Calculated properties

crystal  symmetry  case  method  remark  PL band width W(0 K) for hole capture by the +1 state [eV]
monoclinic HfO2  P21/c  interstitial Co, net spin 1 μB at charge +2 and 2 μB at charge +1  DD-r2SCAN  a lower electronic state was found; the host also self-traps holes; such values missed their lab check  0.60